Computed values

Crystal & Space group & Theory & Bulk modulus B0 [GPa] \\
\hline
HfTaB4 & P6/mmm & PET-OMAD-S (machine-learned potential) & 245 \\